Simulation summary

formula, system, functional, remark, reacting Mo-O distance at the transition state [Å], reacting Cl-Al distance at the transition state [Å], reacting Mo-Cl distance at the transition state [Å], reacting O-Al distance at the transition state [Å]
amorphous Al2O3 with 7.2 OH per nm², "reaction [C2H3O2]* + MoO2Cl2 → Cl* + [C2H3O2]MoO2Cl* at a full inhibitor layer of acetic acid (bound by AcOH + OH* → C2H3O2* + H2O; 5.4 per nm²), less one molecule per cell,, 1.11 nm² cell", r2SCAN+rVV10, one patch of a glass that a learned potential made; the reference layer relaxed to a lower form; the slab has a lower form, 1.93, 2.26, 3.53, 4.32